First-principles data

unimolecular decomposition of the isolated, weakly bound CHF2I⁻ complex to CHFI⁻ and atomic F by ωB97M-V//ωB97X-D3(BJ) (remark: not checked against measurements) => D(0 K) 4.56 eV
gas-phase dissociation Si(tBu)Cl2⁺ → SiCl2⁺ + tBu by ωB97M-V//ωB97X-D3(BJ) (remark: not checked against measurements) => D(0 K) 4.27 eV